Relaxed structures from a DFT study of an N vacancy near the interface of pseudomorphic Al0.5Ga0.5N on GaN(0001)

They can include metastable forms and reference structures, such as a clean host or a free molecule. Learned potentials proposed many of the starting structures, and made any amorphous part.

A periodic cell (Al40Ga120N159, charge -4, net moment 1 μB), relaxed in r2SCAN:
319
Lattice="12.7344 0 0 0 11.0283 0 0 0 25.6158" pbc="T T T"
N 1.571 4.621 0.642
N 0.017 1.849 0.728
N 9.555 1.847 0.681
N 3.19 1.861 0.652
N 6.375 1.853 0.71
N 4.798 4.621 0.686
N 7.962 4.605 0.674
N 11.144 4.61 0.722
N 3.188 7.369 0.712
N 6.371 7.367 0.67
N 9.555 7.367 0.725
N 12.731 7.376 0.672
N 1.601 10.14 0.729
N 4.776 10.12 0.665
N 7.965 10.126 0.723
N 11.144 10.125 0.68
Ga 4.766 0.936 1.349
Ga 3.18 3.712 1.291
Ga 1.586 6.448 1.336
Ga 7.953 6.44 1.346
Ga 6.361 9.203 1.346
Ga 7.962 0.938 1.37
Ga 11.151 0.933 1.36
Ga 1.63 0.957 1.399
Ga 0.01 3.69 1.357
Ga 6.37 3.688 1.356
Ga 9.547 3.684 1.35
Ga 4.783 6.449 1.353
Ga 11.154 6.451 1.36
Ga 0.005 9.212 1.354
Ga 3.192 9.211 1.36
Ga 9.561 9.209 1.363
N 3.176 3.794 3.181
N 4.775 0.928 3.27
N 7.96 0.933 3.314
N 11.158 0.936 3.308
N 1.65 0.969 3.338
N 6.362 3.68 3.296
N 9.548 3.682 3.298
N 12.733 3.685 3.294
N 7.959 6.434 3.295
N 11.148 6.445 3.305
N 1.578 6.473 3.277
N 4.784 6.463 3.293
N 0.008 9.221 3.299
N 3.186 9.206 3.297
N 6.373 9.198 3.288
N 9.558 9.2 3.308
Ga 1.59 4.627 3.916
Ga 4.759 4.611 3.93
Ga 7.948 4.59 3.946
Ga 11.146 4.597 3.945
Ga 0.002 7.382 3.949
Ga 3.181 7.37 3.936
Ga 6.368 7.364 3.947
Ga 9.549 7.355 3.943
Ga 4.775 10.134 3.945
Ga 7.956 10.118 3.944
Ga 0.045 1.845 3.98
Ga 6.331 1.833 3.969
Ga 9.556 1.842 3.956
Ga 11.151 10.127 3.951
Ga 1.612 10.157 3.965
Ga 3.242 2.001 4.112
N 0.053 1.806 5.921
N 6.281 1.789 5.918
N 9.539 1.818 5.905
N 4.743 4.581 5.879
N 7.936 4.561 5.897
N 11.126 4.579 5.896
N 1.523 4.659 5.856
N 3.173 7.339 5.888
N 6.372 7.316 5.896
N 9.541 7.339 5.896
N 12.712 7.371 5.897
N 4.803 10.007 5.877
N 1.587 10.1 5.903
N 7.96 10.095 5.897
N 11.134 10.109 5.901
Ga 3.074 3.484 6.313
Ga 4.506 0.843 6.519
Ga 7.907 0.911 6.529
Ga 11.175 0.922 6.53
Ga 0.014 3.649 6.516
Ga 6.308 3.633 6.516
Ga 9.537 3.656 6.527
Ga 1.578 6.442 6.522
Ga 4.754 6.399 6.52
Ga 7.951 6.4 6.525
Ga 11.142 6.42 6.524
Ga 0.005 9.211 6.532
Ga 3.178 9.181 6.522
Ga 6.375 9.157 6.53
Ga 9.549 9.185 6.53
Ga 1.869 0.962 6.618
N 3.181 3.638 8.426
N 4.792 0.889 8.544
N 7.957 0.903 8.493
N 11.134 0.906 8.493
N 6.362 3.658 8.485
N 9.545 3.662 8.489
N 12.726 3.662 8.488
N 1.586 6.42 8.485
N 4.77 6.415 8.486
N 7.958 6.414 8.486
N 11.136 6.418 8.488
N 3.18 9.169 8.497
N 6.37 9.165 8.493
N 9.548 9.176 8.494
N 12.727 9.172 8.496
N 1.56 0.884 8.608
Ga 3.184 1.819 9.106
Ga 6.357 1.817 9.114
Ga 9.545 1.822 9.11
Ga 12.724 1.824 9.129
Ga 1.612 4.561 9.075
Ga 4.745 4.559 9.078
Ga 7.947 4.575 9.109
Ga 11.141 4.578 9.111
Ga 3.179 7.333 9.113
Ga 6.361 7.329 9.111
Ga 9.545 7.336 9.114
Ga 12.732 7.335 9.112
Ga 1.585 10.082 9.14
Ga 4.775 10.092 9.122
Ga 7.951 10.095 9.118
Ga 11.143 10.1 9.118
N 3.185 1.83 11.095
N 6.368 1.828 11.095
N 9.548 1.827 11.08
N 12.716 1.832 11.106
N 1.591 4.581 11.063
N 4.768 4.579 11.069
N 7.957 4.585 11.077
N 11.133 4.583 11.083
N 3.177 7.333 11.085
N 6.366 7.338 11.078
N 9.543 7.34 11.084
N 12.73 7.339 11.08
N 1.586 10.08 11.113
N 4.774 10.087 11.095
N 7.953 10.096 11.088
N 11.141 10.099 11.085
Ga 1.589 0.908 11.689
Ga 4.771 0.905 11.704
Ga 7.956 0.91 11.704
Ga 11.134 0.908 11.718
Ga 0 3.671 11.698
Ga 3.178 3.663 11.704
Ga 6.361 3.667 11.696
Ga 9.544 3.663 11.709
Ga 1.586 6.412 11.703
Ga 4.773 6.413 11.693
Ga 7.953 6.418 11.71
Ga 11.139 6.421 11.7
Ga 3.184 9.17 11.712
Ga 6.362 9.173 11.714
Ga 9.548 9.181 11.702
Ga 12.726 9.172 11.72
N 1.622 0.929 13.665
N 4.744 0.891 13.692
N 7.992 0.929 13.669
N 11.107 0.892 13.698
N 9.518 3.65 13.69
N 0.031 3.691 13.667
N 3.15 3.653 13.691
N 6.398 3.689 13.665
N 1.558 6.407 13.688
N 4.807 6.443 13.662
N 7.927 6.407 13.69
N 11.173 6.444 13.665
N 3.216 9.198 13.676
N 6.337 9.162 13.694
N 9.582 9.2 13.667
N 12.698 9.162 13.698
Ga 0.002 1.833 14.266
Al 3.182 1.831 14.252
Ga 6.367 1.832 14.267
Al 9.549 1.831 14.262
Al 1.591 4.589 14.259
Ga 4.775 4.589 14.268
Al 7.957 4.587 14.259
Ga 11.143 4.589 14.27
Ga 3.184 7.342 14.27
Al 6.365 7.343 14.259
Ga 9.551 7.346 14.271
Al 12.733 7.343 14.26
Ga 1.592 10.104 14.268
Al 4.775 10.102 14.259
Ga 7.96 10.102 14.272
Al 11.14 10.102 14.263
N 3.149 1.816 16.157
N 9.516 1.817 16.163
N 0.029 1.853 16.238
N 6.397 1.853 16.239
N 1.557 4.573 16.161
N 4.805 4.61 16.239
N 7.925 4.573 16.16
N 11.171 4.61 16.239
N 6.333 7.329 16.161
N 12.7 7.329 16.162
N 3.213 7.365 16.24
N 9.58 7.367 16.24
N 1.621 10.124 16.239
N 4.742 10.087 16.162
N 7.989 10.123 16.241
N 11.107 10.087 16.164
Al 1.596 0.92 16.79
Ga 4.766 0.912 16.794
Al 7.963 0.919 16.794
Ga 11.134 0.912 16.797
Al 0.004 3.676 16.793
Ga 3.175 3.668 16.794
Al 6.371 3.676 16.792
Ga 9.542 3.669 16.798
Ga 1.583 6.425 16.798
Al 4.779 6.433 16.793
Ga 7.95 6.426 16.797
Al 11.146 6.433 16.795
Al 3.188 9.19 16.791
Ga 6.359 9.183 16.797
Al 9.555 9.19 16.796
Ga 12.726 9.183 16.797
N 1.629 0.942 18.687
N 7.997 0.941 18.69
N 0.036 3.699 18.689
N 6.405 3.699 18.689
N 4.813 6.456 18.689
N 11.179 6.456 18.691
N 3.221 9.213 18.688
N 9.588 9.212 18.692
N 4.744 0.902 18.76
N 11.111 0.902 18.762
N 3.152 3.659 18.761
N 9.52 3.659 18.763
N 1.559 6.417 18.762
N 7.928 6.416 18.762
N 6.336 9.174 18.762
N 12.702 9.174 18.762
Ga 0.009 1.844 19.326
Al 3.18 1.838 19.325
Ga 6.377 1.844 19.325
Al 9.548 1.838 19.328
Al 1.587 4.595 19.326
Ga 4.785 4.602 19.324
Al 7.956 4.595 19.326
Ga 11.151 4.602 19.328
Ga 3.193 7.36 19.325
Al 6.365 7.352 19.326
Ga 9.56 7.359 19.33
Al 12.73 7.353 19.328
Ga 1.601 10.117 19.326
Al 4.772 10.109 19.325
Ga 7.969 10.116 19.329
Al 11.139 10.109 19.329
N 3.149 1.823 21.214
N 9.518 1.824 21.218
N 1.555 4.582 21.215
N 7.927 4.582 21.215
N 6.335 7.339 21.215
N 12.698 7.34 21.217
N 4.741 10.094 21.215
N 11.108 10.096 21.22
N 0.033 1.862 21.286
N 6.403 1.862 21.285
N 4.81 4.621 21.285
N 11.175 4.621 21.289
N 3.217 7.38 21.284
N 9.585 7.378 21.291
N 1.625 10.135 21.286
N 7.994 10.134 21.29
Al 1.598 0.929 21.86
Ga 4.769 0.92 21.858
Al 7.968 0.929 21.863
Ga 11.136 0.921 21.866
Al 0.004 3.684 21.859
Ga 3.176 3.678 21.855
Al 6.377 3.685 21.856
Ga 9.543 3.677 21.864
Ga 1.583 6.438 21.856
Al 4.783 6.446 21.856
Ga 7.952 6.434 21.863
Al 11.149 6.444 21.864
Al 3.189 9.202 21.861
Ga 6.36 9.192 21.862
Al 9.559 9.201 21.866
Ga 12.727 9.194 21.865
N 1.632 0.952 23.745
N 0.035 3.704 23.744
N 6.413 3.707 23.74
N 4.816 6.473 23.741
N 3.222 9.226 23.748
N 4.746 0.91 23.807
N 11.113 0.91 23.82
N 8.002 0.951 23.751
N 3.151 3.672 23.805
N 9.52 3.665 23.817
N 1.558 6.431 23.805
N 7.928 6.423 23.816
N 11.182 6.466 23.753
N 6.338 9.182 23.814
N 9.592 9.222 23.755
N 12.704 9.186 23.818
Al 3.184 1.849 24.391
Al 9.552 1.846 24.408
Ga 0.015 1.851 24.403
Ga 6.377 1.853 24.391
Al 1.584 4.61 24.382
Ga 4.792 4.615 24.374
Al 7.959 4.602 24.402
Ga 11.152 4.608 24.397
Al -0.001 7.367 24.401
Ga 3.192 7.37 24.39
Al 6.367 7.363 24.399
Ga 9.559 7.366 24.398
Ga 1.603 10.131 24.404
Al 4.775 10.12 24.398
Ga 7.968 10.125 24.399
Al 11.143 10.121 24.407

A periodic cell (Al40Ga120N159, charge -3), relaxed in r2SCAN:
319
Lattice="12.7344 0 0 0 11.0283 0 0 0 25.6158" pbc="T T T"
N 1.566 4.63 0.641
N 0.007 1.855 0.727
N 3.179 1.871 0.66
N 6.357 1.853 0.73
N 9.547 1.852 0.685
N 4.797 4.631 0.686
N 7.958 4.612 0.674
N 11.141 4.614 0.721
N 3.183 7.379 0.71
N 6.37 7.381 0.67
N 9.551 7.373 0.724
N 12.726 7.38 0.67
N 1.594 10.143 0.729
N 4.769 10.145 0.685
N 7.96 10.134 0.728
N 11.138 10.132 0.68
Ga 3.176 3.728 1.276
Ga 9.544 3.689 1.347
Ga 7.95 6.448 1.342
Ga 1.581 6.457 1.329
Ga 4.783 6.464 1.34
Ga 6.356 9.216 1.347
Ga 12.73 9.215 1.346
Ga 7.955 0.945 1.373
Ga 11.143 0.938 1.36
Ga 1.616 0.959 1.386
Ga 4.742 0.956 1.38
Ga 0.006 3.695 1.353
Ga 6.37 3.695 1.352
Ga 11.148 6.455 1.355
Ga 3.188 9.218 1.358
Ga 9.555 9.214 1.36
N 3.182 3.822 3.171
N 7.944 0.944 3.322
N 11.153 0.94 3.315
N 1.639 0.967 3.334
N 4.717 0.973 3.336
N 0.003 3.685 3.297
N 6.368 3.686 3.295
N 9.548 3.686 3.296
N 7.954 6.445 3.294
N 11.144 6.446 3.302
N 1.577 6.48 3.276
N 4.789 6.484 3.28
N -0.001 9.22 3.293
N 3.185 9.213 3.298
N 6.359 9.224 3.295
N 9.551 9.207 3.308
Ga 1.587 4.64 3.908
Ga 4.782 4.642 3.9
Ga 7.954 4.6 3.943
Ga 11.146 4.598 3.939
Ga 3.182 7.374 3.928
Ga 6.37 7.384 3.942
Ga 9.549 7.36 3.94
Ga 12.731 7.381 3.942
Ga 1.601 10.143 3.948
Ga 7.953 10.127 3.946
Ga 11.145 10.127 3.949
Ga 0.039 1.844 3.977
Ga 6.322 1.847 3.979
Ga 9.55 1.848 3.955
Ga 4.76 10.149 3.955
Ga 3.171 2.056 4.073
N 0.12 1.786 5.93
N 6.248 1.789 5.931
N 9.552 1.814 5.907
N 1.575 4.614 5.859
N 4.807 4.624 5.851
N 7.955 4.565 5.894
N 11.149 4.562 5.893
N 3.184 7.325 5.88
N 6.381 7.345 5.892
N 9.55 7.338 5.894
N 12.723 7.336 5.893
N 1.579 10.031 5.885
N 4.783 10.045 5.893
N 7.959 10.104 5.898
N 11.142 10.101 5.9
Ga 3.2 3.551 6.259
Ga 7.907 0.914 6.533
Ga 11.195 0.913 6.532
Ga 0.033 3.639 6.517
Ga 6.337 3.641 6.518
Ga 9.552 3.654 6.529
Ga 1.593 6.418 6.52
Ga 4.779 6.423 6.519
Ga 7.957 6.409 6.524
Ga 11.143 6.406 6.524
Ga 3.183 9.151 6.525
Ga 6.373 9.179 6.534
Ga 9.549 9.184 6.531
Ga 12.727 9.17 6.533
Ga 1.854 0.823 6.594
Ga 4.512 0.842 6.614
N 3.185 3.605 8.356
N 7.96 0.899 8.493
N 11.143 0.899 8.49
N -0.001 3.652 8.481
N 6.369 3.651 8.482
N 9.552 3.656 8.488
N 1.595 6.406 8.479
N 4.773 6.406 8.48
N 7.961 6.41 8.483
N 11.141 6.41 8.486
N 3.184 9.159 8.496
N 6.371 9.161 8.494
N 9.55 9.171 8.492
N 12.731 9.161 8.494
N 1.572 0.878 8.567
N 4.798 0.876 8.579
Ga 3.186 1.808 9.116
Ga 6.37 1.816 9.127
Ga 9.553 1.817 9.111
Ga 12.732 1.815 9.123
Ga 1.622 4.547 9.059
Ga 4.747 4.545 9.061
Ga 7.955 4.573 9.111
Ga 11.147 4.571 9.113
Ga 0.003 7.322 9.113
Ga 3.183 7.322 9.116
Ga 6.367 7.322 9.114
Ga 9.549 7.331 9.116
Ga 1.588 10.071 9.141
Ga 4.779 10.07 9.143
Ga 7.955 10.09 9.122
Ga 11.146 10.09 9.119
N 1.601 4.571 11.046
N 3.184 1.825 11.09
N 6.37 1.823 11.098
N 9.552 1.821 11.077
N 12.724 1.822 11.095
N 4.763 4.568 11.05
N 7.96 4.58 11.075
N 11.14 4.576 11.081
N 0.001 7.331 11.077
N 3.179 7.327 11.083
N 6.368 7.332 11.078
N 9.547 7.334 11.083
N 1.588 10.078 11.105
N 4.775 10.079 11.104
N 7.954 10.091 11.089
N 11.144 10.093 11.083
Ga 1.591 0.902 11.698
Ga 4.774 0.9 11.708
Ga 7.961 0.905 11.708
Ga 11.138 0.903 11.717
Ga 0.007 3.663 11.693
Ga 3.18 3.658 11.709
Ga 6.361 3.664 11.694
Ga 9.547 3.658 11.71
Ga 1.59 6.402 11.7
Ga 4.775 6.404 11.69
Ga 7.956 6.413 11.712
Ga 11.142 6.415 11.701
Ga 3.183 9.163 11.716
Ga 6.367 9.166 11.721
Ga 9.551 9.175 11.704
Ga 12.729 9.166 11.719
N 1.623 0.925 13.666
N 4.744 0.888 13.691
N 7.993 0.925 13.67
N 11.11 0.889 13.694
N 3.152 3.649 13.689
N 9.519 3.646 13.689
N 0.035 3.686 13.661
N 6.397 3.686 13.662
N 1.559 6.4 13.684
N 4.808 6.437 13.658
N 7.928 6.404 13.69
N 11.174 6.44 13.664
N 3.215 9.193 13.676
N 6.338 9.158 13.696
N 9.583 9.197 13.667
N 12.7 9.158 13.695
Ga 0.003 1.83 14.269
Al 3.183 1.827 14.257
Ga 6.368 1.83 14.268
Al 9.551 1.828 14.263
Al 1.592 4.584 14.261
Ga 4.776 4.585 14.272
Al 7.958 4.584 14.259
Ga 11.145 4.585 14.269
Al 0 7.339 14.26
Ga 3.185 7.337 14.271
Al 6.366 7.338 14.261
Ga 9.552 7.342 14.272
Ga 1.592 10.099 14.273
Al 4.776 10.098 14.262
Ga 7.961 10.099 14.275
Al 11.142 10.098 14.264
N 3.149 1.815 16.16
N 9.517 1.815 16.163
N 0.029 1.852 16.238
N 6.397 1.852 16.238
N 1.557 4.571 16.161
N 4.804 4.608 16.239
N 7.925 4.571 16.16
N 11.172 4.608 16.238
N 6.332 7.327 16.162
N 12.7 7.327 16.161
N 3.213 7.363 16.239
N 9.58 7.365 16.24
N 1.62 10.122 16.24
N 4.742 10.085 16.163
N 7.989 10.122 16.242
N 11.108 10.085 16.164
Al 1.595 0.918 16.794
Ga 4.767 0.911 16.797
Al 7.962 0.918 16.796
Ga 11.134 0.911 16.799
Al 0.003 3.675 16.794
Ga 3.175 3.667 16.798
Al 6.371 3.675 16.794
Ga 9.542 3.668 16.799
Ga 1.583 6.424 16.799
Al 4.779 6.431 16.796
Ga 7.95 6.424 16.799
Al 11.146 6.432 16.795
Al 3.187 9.189 16.793
Ga 6.358 9.181 16.799
Al 9.554 9.189 16.798
Ga 12.725 9.181 16.799
N 1.627 0.942 18.69
N 7.994 0.942 18.692
N 0.034 3.699 18.691
N 6.403 3.699 18.691
N 4.811 6.457 18.692
N 11.177 6.456 18.691
N 3.219 9.214 18.689
N 9.586 9.213 18.694
N 4.742 0.903 18.762
N 11.109 0.903 18.763
N 3.15 3.66 18.762
N 9.517 3.66 18.763
N 1.558 6.418 18.763
N 7.926 6.417 18.763
N 6.334 9.175 18.763
N 12.7 9.175 18.763
Ga 0.006 1.845 19.327
Al 3.178 1.838 19.327
Ga 6.375 1.845 19.328
Al 9.545 1.838 19.33
Al 1.586 4.596 19.327
Ga 4.783 4.603 19.327
Al 7.954 4.596 19.328
Ga 11.149 4.603 19.328
Ga 3.191 7.362 19.327
Al 6.363 7.354 19.328
Ga 9.558 7.36 19.33
Al 12.728 7.354 19.328
Ga 1.599 10.117 19.328
Al 4.77 10.11 19.327
Ga 7.966 10.117 19.331
Al 11.137 10.11 19.33
N 3.146 1.826 21.217
N 9.513 1.826 21.221
N 1.553 4.584 21.217
N 7.923 4.584 21.218
N 6.332 7.344 21.218
N 12.695 7.343 21.218
N 4.738 10.098 21.218
N 11.104 10.098 21.221
N 0.029 1.865 21.288
N 6.399 1.865 21.288
N 4.808 4.624 21.288
N 11.171 4.623 21.289
N 3.214 7.383 21.287
N 9.581 7.381 21.292
N 1.622 10.138 21.289
N 7.99 10.138 21.293
Al 1.594 0.932 21.861
Ga 4.765 0.924 21.861
Al 7.962 0.933 21.867
Ga 11.132 0.924 21.866
Al 0.001 3.687 21.858
Ga 3.173 3.681 21.856
Al 6.373 3.687 21.86
Ga 9.54 3.68 21.864
Ga 1.58 6.441 21.855
Ga 7.949 6.438 21.862
Al 11.146 6.446 21.863
Al 4.78 6.45 21.857
Al 3.188 9.207 21.864
Ga 6.356 9.198 21.865
Al 9.554 9.204 21.866
Ga 12.724 9.197 21.864
N 1.626 0.958 23.749
N 0.03 3.709 23.745
N 6.409 3.708 23.747
N 4.813 6.479 23.743
N 4.739 0.917 23.813
N 11.106 0.915 23.82
N 7.993 0.957 23.758
N 3.147 3.677 23.808
N 9.515 3.669 23.819
N 1.554 6.437 23.805
N 7.923 6.428 23.816
N 11.177 6.469 23.753
N 3.22 9.234 23.754
N 6.33 9.192 23.82
N 9.586 9.227 23.757
N 12.698 9.191 23.818
Ga 0.007 1.856 24.399
Al 3.178 1.855 24.393
Ga 6.367 1.855 24.401
Al 9.546 1.85 24.408
Al 1.579 4.616 24.379
Ga 4.789 4.621 24.371
Al 7.955 4.608 24.4
Ga 11.147 4.612 24.394
Ga 3.188 7.376 24.386
Al 6.364 7.372 24.397
Ga 9.555 7.371 24.396
Al 12.728 7.371 24.397
Ga 1.597 10.135 24.401
Al 4.77 10.132 24.409
Ga 7.963 10.131 24.401
Al 11.137 10.126 24.405

A periodic cell (Al40Ga120N159, charge -2, net moment 1 μB), relaxed in r2SCAN:
319
Lattice="12.7344 0 0 0 11.0283 0 0 0 25.6158" pbc="T T T"
N 1.573 4.622 0.647
N 0.02 1.849 0.734
N 9.558 1.848 0.688
N 3.193 1.862 0.657
N 6.379 1.854 0.714
N 4.8 4.622 0.691
N 7.964 4.606 0.68
N 11.146 4.61 0.727
N 3.189 7.37 0.716
N 6.373 7.367 0.675
N 9.556 7.367 0.729
N 12.732 7.376 0.677
N 1.603 10.142 0.734
N 4.778 10.12 0.669
N 7.968 10.126 0.728
N 11.146 10.126 0.686
Ga 4.77 0.936 1.348
Ga 3.182 3.712 1.295
Ga 1.588 6.449 1.338
Ga 7.955 6.44 1.349
Ga 6.364 9.204 1.347
Ga 7.964 0.939 1.372
Ga 11.153 0.934 1.364
Ga 1.635 0.959 1.404
Ga 0.012 3.691 1.359
Ga 6.372 3.689 1.358
Ga 9.549 3.684 1.353
Ga 4.785 6.45 1.355
Ga 11.155 6.451 1.363
Ga 0.007 9.213 1.357
Ga 3.194 9.211 1.362
Ga 9.562 9.209 1.365
N 3.177 3.791 3.188
N 4.78 0.926 3.271
N 7.963 0.934 3.32
N 11.161 0.937 3.314
N 1.657 0.972 3.349
N -0.001 3.685 3.3
N 6.364 3.681 3.302
N 9.549 3.682 3.304
N 7.96 6.434 3.301
N 11.148 6.446 3.31
N 1.58 6.474 3.281
N 4.785 6.463 3.298
N 0.009 9.222 3.303
N 3.187 9.206 3.3
N 6.376 9.197 3.292
N 9.559 9.201 3.313
Ga 1.591 4.629 3.917
Ga 4.761 4.613 3.932
Ga 7.949 4.591 3.948
Ga 11.148 4.597 3.947
Ga 0.004 7.383 3.95
Ga 3.182 7.37 3.938
Ga 6.369 7.364 3.949
Ga 9.55 7.356 3.945
Ga 4.777 10.131 3.943
Ga 7.957 10.119 3.945
Ga 0.048 1.846 3.982
Ga 6.334 1.833 3.969
Ga 9.559 1.843 3.957
Ga 11.152 10.127 3.953
Ga 1.614 10.156 3.968
Ga 3.256 2 4.109
N 0.059 1.806 5.927
N 6.278 1.788 5.921
N 9.54 1.817 5.91
N 4.746 4.587 5.883
N 7.938 4.561 5.901
N 11.127 4.577 5.901
N 1.522 4.66 5.858
N 3.174 7.34 5.892
N 6.374 7.317 5.9
N 9.542 7.339 5.901
N 12.711 7.37 5.901
N 4.804 10.003 5.878
N 1.584 10.095 5.907
N 7.96 10.096 5.9
N 11.134 10.109 5.905
Ga 3.075 3.497 6.313
Ga 4.5 0.834 6.509
Ga 7.906 0.911 6.529
Ga 11.177 0.922 6.531
Ga 0.016 3.649 6.517
Ga 6.309 3.635 6.515
Ga 9.537 3.656 6.528
Ga 1.577 6.443 6.522
Ga 4.756 6.403 6.52
Ga 7.952 6.4 6.526
Ga 11.142 6.419 6.524
Ga 0.003 9.208 6.532
Ga 3.177 9.181 6.521
Ga 6.376 9.157 6.529
Ga 9.55 9.185 6.531
Ga 1.865 0.951 6.626
N 3.18 3.641 8.431
N 4.786 0.893 8.536
N 7.955 0.904 8.495
N 11.132 0.908 8.496
N 6.362 3.66 8.487
N 9.544 3.663 8.492
N 12.724 3.662 8.491
N 1.585 6.42 8.488
N 4.77 6.417 8.488
N 7.957 6.416 8.489
N 11.135 6.419 8.49
N 3.178 9.17 8.499
N 6.369 9.168 8.495
N 9.547 9.178 8.496
N 12.725 9.171 8.499
N 1.557 0.884 8.614
Ga 3.18 1.821 9.104
Ga 6.354 1.818 9.109
Ga 9.543 1.823 9.109
Ga 12.722 1.825 9.13
Ga 1.61 4.563 9.075
Ga 4.745 4.561 9.077
Ga 7.946 4.576 9.107
Ga 11.14 4.579 9.111
Ga 3.179 7.334 9.112
Ga 6.361 7.332 9.11
Ga 9.544 7.338 9.113
Ga 12.731 7.335 9.111
Ga 1.584 10.082 9.14
Ga 4.772 10.096 9.116
Ga 7.95 10.097 9.116
Ga 11.143 10.101 9.117
N 3.185 1.831 11.094
N 6.368 1.829 11.091
N 9.547 1.828 11.078
N 12.716 1.833 11.107
N 1.591 4.583 11.062
N 4.769 4.58 11.069
N 7.957 4.585 11.076
N 11.133 4.585 11.082
N 3.179 7.335 11.085
N 6.367 7.339 11.077
N 9.544 7.341 11.083
N 12.73 7.339 11.079
N 1.586 10.08 11.113
N 4.775 10.09 11.09
N 7.953 10.097 11.087
N 11.141 10.1 11.084
Ga 1.589 0.909 11.686
Ga 4.771 0.907 11.701
Ga 7.955 0.911 11.701
Ga 11.134 0.909 11.717
Ga 0 3.672 11.698
Ga 3.179 3.665 11.702
Ga 6.361 3.667 11.693
Ga 9.544 3.663 11.707
Ga 1.587 6.414 11.701
Ga 4.773 6.415 11.691
Ga 7.953 6.419 11.707
Ga 11.139 6.422 11.699
Ga 3.185 9.172 11.71
Ga 6.362 9.175 11.711
Ga 9.548 9.181 11.7
Ga 12.727 9.173 11.719
N 1.62 0.93 13.661
N 4.745 0.893 13.686
N 7.99 0.93 13.665
N 11.106 0.893 13.693
N 0.03 3.692 13.664
N 3.15 3.655 13.686
N 6.397 3.69 13.661
N 9.517 3.651 13.685
N 1.558 6.408 13.683
N 4.806 6.444 13.659
N 7.927 6.408 13.684
N 11.171 6.445 13.662
N 3.216 9.198 13.672
N 6.337 9.164 13.688
N 9.58 9.201 13.663
N 12.697 9.163 13.694
Al 3.182 1.832 14.25
Ga 0.001 1.833 14.264
Ga 6.365 1.833 14.265
Al 9.549 1.832 14.26
Al 1.591 4.59 14.257
Ga 4.774 4.589 14.266
Al 7.957 4.589 14.256
Ga 11.142 4.59 14.269
Al -0.001 7.344 14.259
Ga 3.184 7.343 14.268
Al 6.366 7.345 14.257
Ga 9.55 7.346 14.269
Ga 1.591 10.105 14.266
Al 4.776 10.104 14.257
Ga 7.959 10.104 14.27
Al 11.14 10.103 14.262
N 3.151 1.817 16.154
N 9.517 1.818 16.16
N 0.029 1.854 16.232
N 6.398 1.854 16.233
N 1.559 4.574 16.158
N 4.806 4.611 16.233
N 7.927 4.574 16.157
N 11.171 4.611 16.234
N 6.335 7.33 16.157
N 12.701 7.33 16.159
N 3.213 7.366 16.234
N 9.58 7.368 16.234
N 1.621 10.124 16.233
N 4.744 10.088 16.158
N 7.989 10.124 16.235
N 11.108 10.088 16.161
Al 1.596 0.92 16.79
Ga 4.768 0.914 16.794
Al 7.963 0.92 16.794
Ga 11.135 0.914 16.797
Al 0.004 3.677 16.792
Ga 3.176 3.669 16.794
Al 6.372 3.677 16.792
Ga 9.543 3.67 16.798
Ga 1.584 6.427 16.798
Al 4.78 6.434 16.793
Ga 7.952 6.427 16.797
Al 11.146 6.434 16.794
Al 3.188 9.191 16.79
Ga 6.36 9.184 16.797
Al 9.555 9.191 16.796
Ga 12.727 9.184 16.797
N 1.628 0.943 18.686
N 7.997 0.942 18.689
N 0.036 3.699 18.687
N 6.405 3.699 18.687
N 4.813 6.457 18.687
N 11.179 6.457 18.689
N 3.22 9.214 18.686
N 9.588 9.213 18.691
N 4.745 0.903 18.756
N 11.112 0.903 18.759
N 3.153 3.661 18.756
N 9.52 3.66 18.759
N 1.56 6.418 18.759
N 7.929 6.418 18.758
N 6.338 9.175 18.758
N 12.703 9.175 18.759
Ga 0.009 1.845 19.328
Al 3.181 1.839 19.325
Ga 6.377 1.845 19.327
Al 9.549 1.839 19.329
Al 1.588 4.596 19.326
Ga 4.785 4.603 19.326
Al 7.957 4.596 19.327
Ga 11.151 4.603 19.33
Ga 3.193 7.361 19.326
Al 6.366 7.353 19.327
Ga 9.56 7.36 19.332
Al 12.731 7.354 19.329
Ga 1.601 10.117 19.327
Al 4.773 10.11 19.326
Ga 7.969 10.117 19.331
Al 11.14 10.111 19.331
N 3.151 1.825 21.214
N 9.52 1.825 21.219
N 1.557 4.583 21.216
N 7.929 4.583 21.216
N 6.337 7.34 21.216
N 12.7 7.342 21.218
N 4.743 10.095 21.215
N 11.11 10.097 21.221
N 0.034 1.863 21.286
N 6.404 1.863 21.285
N 4.811 4.622 21.284
N 11.176 4.622 21.289
N 3.218 7.38 21.284
N 9.585 7.379 21.291
N 1.626 10.136 21.285
N 7.995 10.135 21.29
Al 1.599 0.93 21.862
Ga 4.771 0.922 21.86
Al 7.969 0.93 21.866
Ga 11.138 0.922 21.87
Al 0.006 3.685 21.862
Ga 3.178 3.68 21.858
Al 6.378 3.686 21.858
Ga 9.545 3.678 21.867
Ga 1.585 6.439 21.859
Al 4.784 6.447 21.858
Ga 7.954 6.435 21.866
Al 11.15 6.444 21.867
Al 3.19 9.203 21.863
Ga 6.362 9.193 21.864
Al 9.56 9.201 21.869
Ga 12.729 9.195 21.868
N 1.633 0.953 23.748
N 0.035 3.704 23.749
N 6.414 3.708 23.743
N 4.817 6.473 23.744
N 4.748 0.911 23.809
N 11.115 0.912 23.823
N 8.004 0.951 23.754
N 3.153 3.673 23.807
N 9.521 3.666 23.82
N 1.559 6.432 23.808
N 7.93 6.424 23.818
N 11.183 6.466 23.756
N 3.222 9.227 23.751
N 6.34 9.183 23.816
N 9.593 9.223 23.759
N 12.706 9.187 23.821
Al 3.186 1.85 24.394
Al 9.554 1.846 24.411
Ga 0.017 1.851 24.407
Ga 6.379 1.853 24.393
Al 1.585 4.611 24.386
Ga 4.793 4.615 24.377
Al 7.96 4.603 24.405
Ga 11.153 4.609 24.4
Al 0 7.367 24.404
Ga 3.193 7.37 24.392
Al 6.369 7.364 24.402
Ga 9.561 7.367 24.402
Ga 1.604 10.133 24.407
Al 4.776 10.12 24.401
Ga 7.97 10.126 24.401
Al 11.145 10.121 24.411
